[DFT (PBE)] MnP, (001) film, about 9 Å thick, with B for the outermost P: electron work function = 4.62 eV
[r2SCAN+SOC] (110)-oriented alpha-thorium disilicide surface, 4.3 Å film: electron work function = 3.64 eV
[DFT (PBEsol)] (112̄0)-oriented CrTiSe₂ surface [No. 164], 3.6 Å film: electron work function = 4.33 eV
[DFT (r2SCAN)] titanium monoselenide (TiSe) [No. 62], (001) facet, 6.3 Å film: electron work function = 4.08 eV
[PBE+D4] SrGa2In2 [Imm2], (010) surface, 7.3 Å film: electron work function = 3.88 eV
[DFT (PBE)] MoSiC2 [R3m], (11-20) surface, 9.3 Å film: electron work function = 4.58 eV
[DFT (PBE)] (110)-oriented ZnMn surface [No. 221], 8.3 Å film: electron work function = 4.37 eV
[DFT (r2SCAN)] CaGe [Cmcm], (001) surface, 11.8 Å film: electron work function = 3.44 eV